Computed values

When ReGaI6 (P-1) is calculated with r²SCAN+rVV10, the net moment is 0.00 μB per atom.
When Ga3MnTi4 (P4/mmm) is calculated with DFT-r2SCAN, the net moment is 0.04 μB per atom.